r²SCAN on HSE06 geometries gives a vacancy of N next to a vacancy of Si in beta-Si3N4 [P63/m] (charge 0, spin 1/2, on the N site with 3 Si at a mean 1.73 Å, about Cs symmetry, nucleus: N with 2 Si at 1.71 Å, with the most spin) a ¹⁴N quadrupole coupling constant e²qQ/h of 3.86 MHz and a net unpaired spin inside the atomic Voronoi polyhedron of 0.689 electrons.